compound & system & functional & remark & result \\
\hline
5-layer stack of WSe2 in AbA BaB AcA CaC AcA stacking & anion positions in capital letters, lowest atomic plane first & rev-vdW-DF2 with spin-orbit coupling & not checked against measurements & zone-center VBM energy with the top-side vacuum level set to zero -5.049 eV; wavefunction weight on layer 1 from the bottom at the valence band edge Ev 2 %; wavefunction weight on layer 2 from the bottom at the valence band edge Ev 17 %; wavefunction weight on layer 3 from the bottom at the valence band edge Ev 39 %; wavefunction weight on layer 4 from the bottom at the valence band edge Ev 34 %; wavefunction weight on layer 5 from the bottom at the valence band edge Ev 8 % \\
5-layer stack of WS2 in AbA BaB CbC BaB AbA stacking & anion positions in capital letters, lowest atomic plane first & r2SCAN+rVV10 & not checked against measurements & zone-center VBM energy with the top-side vacuum level set to zero -5.342 eV; wavefunction weight on layer 1 from the bottom at the valence band edge Ev 6 %; wavefunction weight on layer 2 from the bottom at the valence band edge Ev 26 %; wavefunction weight on layer 3 from the bottom at the valence band edge Ev 34 %; wavefunction weight on layer 4 from the bottom at the valence band edge Ev 26 %; wavefunction weight on layer 5 from the bottom at the valence band edge Ev 6 % \\
4-layer stack of BN in Ab Ca Ac Cb stacking & anion positions in capital letters, lowest atomic plane first & HSE06 on r2SCAN+rVV10 geometries & not checked against measurements & valence band edge vs. the vacuum level above the top surface (at 0.93 of the way along Γ→K) -6.529 eV; wavefunction weight on layer 1 from the bottom at the valence band edge Ev 6 %; wavefunction weight on layer 2 from the bottom at the valence band edge Ev 44 %; wavefunction weight on layer 3 from the bottom at the valence band edge Ev 44 %; wavefunction weight on layer 4 from the bottom at the valence band edge Ev 6 %; M-valley conduction band edge Ec relative to the vacuum level on the upper side -0.861 eV \\